DFT results

At the PBEsol level, orthorhombic NaGaH₄ in #63 shows a lowest optical phonon at the zone centre (negative if imaginary) of 27.65 cm⁻¹, a mean electronic relative permittivity of 3.104 and a long-wavelength refractive index (mean over directions) of 1.762.
At the r2SCAN level, Ti2TaNbCu8 in C2/m (-1% biaxial strain in the (010) plane) shows a lowest optical phonon at the zone centre (negative if imaginary) of 83.56 cm⁻¹.